First-principles data

Calculations on an anatase cell of 16 TiO₂ units in which lanthanum replaces 1 of the titanium atoms and fluorine replaces 1 of the oxygen atoms (lowest in energy of the configurations tested, no applied stress, space group Pm) with HSE06 on r²SCAN+rVV10 geometries (remark: not checked against measurements) yield a calculated band gap of 3.52 eV.